Computed values

cubic WYBaKO6 [F-43m] by PBEsol0 -> calculated smallest valence-to-conduction band gap at the same k-point 4.600 eV
tetragonal CdPb4S3Se2 [I4mm] by TASK -> calculated smallest valence-to-conduction band gap at the same k-point 1.638 eV
monoclinic Mg4PbS3Se2 [C2/m] by hybrid DFT (HSE06) -> calculated smallest valence-to-conduction band gap at the same k-point 3.017 eV, hole effective mass (harmonic mean over directions) 0.429 m0
trigonal AlIn2P2As [P3m1] by RS-DDH -> calculated smallest valence-to-conduction band gap at the same k-point 1.578 eV
trigonal Zr2HfS2Se4 [P3m1], -0.75% (0001) biaxial strain by r2SCAN+D3(BJ) -> calculated smallest valence-to-conduction band gap at the same k-point 1.190 eV
Bi2O2Se [I4/mmm], at 5 GPa by DFT (PBEsol) -> calculated smallest valence-to-conduction band gap at the same k-point 1.569 eV
trigonal Ta2SrBa3S9 [P-3m1] by DD-r2SCANH -> calculated smallest valence-to-conduction band gap at the same k-point 1.771 eV
Ag2SnPbBr6 [Cm], +1% biaxial strain in the (001) plane by DFT-LDA -> calculated smallest valence-to-conduction band gap at the same k-point 2.066 eV
rhombohedral Sn2MgPb2S5 [R-3m] by HISS -> calculated smallest valence-to-conduction band gap at the same k-point 0.776 eV
monoclinic hafnium silicate [P21/m] by mBJ -> calculated smallest valence-to-conduction band gap at the same k-point 6.846 eV
tetragonal Ga4PAs2Sb [I-4] by LC-ωPBE -> calculated smallest valence-to-conduction band gap at the same k-point 5.661 eV, Hill-averaged shear modulus GH 56.04 GPa, E_Hill 139.2 GPa, single-crystal elastic constant C11 142.8 GPa, single-crystal elastic constant C12 63.26 GPa, single-crystal elastic constant C13 63.70 GPa
trigonal Cu2TlNaTe2 [P-3m1] by B1WC -> calculated smallest valence-to-conduction band gap at the same k-point 1.603 eV
cubic AlKCs2Cl6 [Fm-3m] by DFT (PBEsol) -> calculated smallest valence-to-conduction band gap at the same k-point 4.692 eV
cubic perovskite strontium metasilicate, +3% [110] uniaxial strain by LC-ωPBE -> calculated smallest valence-to-conduction band gap at the same k-point 10.77 eV
rhombohedral ZnCd4S4Se [R3m] by HISS -> calculated smallest valence-to-conduction band gap at the same k-point 2.544 eV
Ga3AlAs4 [Cm] by PBE0 -> calculated smallest valence-to-conduction band gap at the same k-point 1.779 eV [experiment: Ga0.75Al0.25As (alloy, F-43m): band gap = 1.81 eV (film, 300 K, direct, reflectivity)]